{"formula": "(101)-oriented alpha-cristobalite SiO2 with a silanol number of 4.9 OH/nm2 (all single silanols)", "case": "reaction O-SnMe3* + NH3 → O-SnMe2(NH2)* + CH4 (co-reactant's ligand exchange; following O-H* + SnMe4 → O-SnMe3* + CH4; the grafted Sn is bonded to one O of the surface), in-plane supercell area of 1.63 nm²", "xc": "HSE06-D3(BJ)//r²SCAN+rVV10 with a ωB97M-V cluster correction", "remark": "r2SCAN+rVV10 missed its lab check on barriers; a higher saddle may lie on the way", "forward barrier from the adsorbed state [eV]": 1.78, "energy of the transition state with respect to the infinitely separated reactants [eV]": 1.18, "reverse activation energy (largest rise from a minimum to a saddle point) [eV]": 1.82}
{"formula": "β-PbF2 (111) surface", "case": "ligand transfer F* + HCl → Cl* + HF, which hands Cl to a top Pb atom (originally bonded to 7 F), surface area of 1.35 nm² per cell", "xc": "ωB97M-V//r²SCAN+rVV10", "remark": "r2SCAN+rVV10 missed its lab check on barriers; a higher saddle may lie on the way; may include a rearrangement of the surface; no saddle was found; other bonds change too", "reaction barrier with respect to the path's starting point [eV]": 0.66}
{"formula": "Ta(110) surface, no adsorbates or surface termination groups", "case": "reaction HfCl4 → HfCl3* + Cl* (dissociative adsorption), A = 1.23 nm² per surface cell", "xc": "r²SCAN+rVV10", "remark": "this method missed its lab check on barriers; a lower path may exist; no saddle was found; the barrier from the intact adsorbed state is unknown", "barrier height with respect to the start of the path [eV]": 0.00}
{"formula": "Co(0001) surface, no adsorbates or surface termination groups", "case": "reaction Ni(CO)4 → Ni(CO)3* + CO* (dissociative adsorption), A = 0.84 nm² per surface cell", "xc": "rev-vdW-DF2//r²SCAN+rVV10", "remark": "r2SCAN+rVV10 missed its lab check on barriers", "E_a (relative to the adsorbed state) [eV]": 0.01, "TS energy vs. separated reactants [eV]": -2.88, "activation energy of the reverse reaction [eV]": 0.29}